First-principles data

| Crystal | System | Functional | Remark | Shortest bond length Cl-In (to the surface) [Å] | Longest bond length Cl-In (to the surface) [Å] | Height above the adsorbate-free surface's top heavy atom [Å] |
|---|---|---|---|---|---|---|
| fluorinated bixbyite In2O3(111), with 3.4 bridging F per nm² | Cl atom (bonded to 2 In of the surface) of reacted SiMe3Cl (split into C3H9FSi (with F from the slab, with no bond to the surface) and Cl (on In)), coverage 0.56 per nm² | r²SCAN+rVV10 | other products may be lower | 2.62 | 2.75 | 0.5 |